1. YTiO3 in P63/mmc: GGA-PBE formation energy -3.22 eV per atom